DFT results

- V2S3Se in P-6m2, -1.5% biaxial strain in the (0001) plane: r2SCAN+rVV10 total magnetic moment per atom 0.31 μB/atom
- FeCo in No. 65, +1.5% uniaxial deformation along [001]: DFT-PBEsol total magnetic moment per atom 2.17 μB/atom; vs observed: unstrained FeCo (Pm-3m): saturation moment per atom = 2.5 μB (0 K)
- VSSe in No. 187, ε_biax = +1% in the (0001) plane: LDA (VWN) total magnetic moment per atom 0.11 μB/atom
- copper(II) fluoride, isolated sheet, isotropic in-plane strain of -1.2%: rSCAN total magnetic moment per atom 0.33 μB/atom
- Ni2CoMn in No. 25: AM05 total magnetic moment per atom 1.17 μB/atom
- nickel chloride in No. 12: rev-vdW-DF2 (remark: not the ground state) total magnetic moment per atom 0.00 μB/atom
- B2 ZrCu, ε_biax = -1.5% in the (111) plane: DFT-PBE (remark: doubtful) total magnetic moment per atom 0.18 μB/atom
- IrPtMnCo2Al5 in No. 6: DFT-PBEsol total magnetic moment per atom 0.06 μB/atom
- RuHfSn2O6 in No. 123, under an applied pressure of 16 GPa: revPBE total magnetic moment per atom 0.09 μB/atom
- MnCuSe2 in No. 166: DFT (LDA) total magnetic moment per atom 1.00 μB/atom
- Nb2FeLiO6 in No. 25, under an applied pressure of 8 GPa: DFT-PBEsol total magnetic moment per atom 0.31 μB/atom
- Co3GeSnS2 in No. 166: DFT (LDA) (remark: doubtful: the smearing may have much effect on the result) total magnetic moment per atom 0.00 μB/atom
- Au2Ti in No. 139, ε_biax = +0.8% in the (001) plane: DFT (LDA) total magnetic moment per atom 0.00 μB/atom
- chromium dioxide in No. 102: DFT-PBE (remark: not the ground state) total magnetic moment per atom 0.00 μB/atom; vs observed: CrO2 (rutile, P42/mnm): saturation moment per atom = 0.67 μB (0 K)
- scheelite-type samarium arsenate, -3.6% uniaxial deformation along [100], cell otherwise fixed: DFT-PBEsol total magnetic moment per atom 0.83 μB/atom
- Co3Pd in No. 187: SCAN total magnetic moment per atom 1.44 μB/atom